Crystal	Space group	System	Theory	Density of states within about 0.4 eV of the Fermi level [states/eV per atom]
AlTa2C	R3m	-	GGA-PBEsol	0.309
Sn7Rh5	I4mm	neutral antisite Sn on the Rh sublattice (Sn_Rh) (10-fold site), 36-site supercell	HSE06 hybrid DFT	0.275